Calculated properties

- Cs2Na2Tl2BiSb (space group Pm): HSEsol (remark: doubtful: it includes the strain energy of another functional's geometry) mixing energy relative to CsNaTlBi and CsNaTlSb in the R3m structure 0.709 meV/atom